Calculated properties

* bixbyite In$_2$O$_3$ in Ia$\bar{3}$, magnesium-fluorine pair ($\mathrm{Mg_{In}}$–$\mathrm{F_{O}}$), charge 0, on the In site with 6 O at 2.18 Å: DFT-r2SCAN (remark: such values missed their lab check, which had only other elements) initial-state In 3d core-level binding-energy shift relative to the perfect crystal, averaged over 2 atoms 2.8 Å from the defect center 0.22 eV, initial-state shift in In 3d core-electron binding energy (ΔCEBE) from its perfect-crystal value, for a single atom 3.1 Å from the defect center 0.32 eV, initial-state In 3d core-level binding-energy shift relative to the perfect crystal, averaged over 2 atoms 4.1 Å from the defect center -0.16 eV